Simulation summary

- monoclinic Y₂Pd₃Ge₂ (C2/m): r2SCAN meta-GGA Y 4d orbital occupancy per atom 2.0, mean energy of the filled yttrium 4d states measured from the Fermi level -2.39 eV, Pd 4d orbital occupancy per atom 9.3, mean energy of the filled palladium 4d states measured from the Fermi level -3.32 eV, Ge 4s orbital occupancy per atom 1.4, mean energy of the filled germanium 4s states measured from the Fermi level -9.00 eV
- tetragonal BaAg₃Au (I4mm): r2SCAN meta-GGA Ba 5p orbital occupancy per atom 6.0, mean energy of the filled barium 5p states measured from the Fermi level -14.02 eV, Ag 4d orbital occupancy per atom 9.9, mean energy of the filled silver 4d states measured from the Fermi level -4.76 eV, Au 5d orbital occupancy per atom 9.8, mean energy of the filled gold 5d states measured from the Fermi level -4.49 eV
- trigonal Cs₂MnRhH₆ (P3̄m1): r2SCAN meta-GGA H 1s orbital occupancy per atom 1.3, mean energy of the filled hydrogen 1s states measured from the Fermi level -5.62 eV
- orthorhombic WFeRuIr (Pmmm): r2SCAN meta-GGA Ir 5d orbital occupancy per atom 7.9, mean energy of the filled iridium 5d states measured from the Fermi level -3.83 eV
- rhombohedral Ba₈BiSb₃At₄ (R3̄m): r²SCAN+rVV10 Sb 5s orbital occupancy per atom 1.8, normalized first moment of the occupied Sb 5s projected density of states about the VBM -7.30 eV, Sb 5p orbital occupancy per atom 5.0, normalized first moment of the occupied Sb 5p projected density of states about the VBM -0.47 eV, At 6p orbital occupancy per atom 5.7, normalized first moment of the occupied At 6p projected density of states about the VBM -3.41 eV
- tetragonal TlBO₂ (P4₁): r2SCAN meta-GGA Tl 6s orbital occupancy per atom 1.8, normalized first moment of the occupied Tl 6s projected density of states about the VBM -3.04 eV, Tl 6p orbital occupancy per atom 0.6, normalized first moment of the occupied Tl 6p projected density of states about the VBM -2.46 eV, B 2p orbital occupancy per atom 1.1, normalized first moment of the occupied B 2p projected density of states about the VBM -5.55 eV
- rhombohedral BaF (R3̄m): r2SCAN meta-GGA Ba 5p orbital occupancy per atom 6.0, mean energy of the filled barium 5p states measured from the Fermi level -14.70 eV, F 2p orbital occupancy per atom 5.7, mean energy of the filled fluorine 2p states measured from the Fermi level -7.10 eV
- tetragonal Ca₃LaIn₄ (P4/mmm): r2SCAN meta-GGA In 5p orbital occupancy per atom 2.5, mean energy of the filled indium 5p states measured from the Fermi level -1.56 eV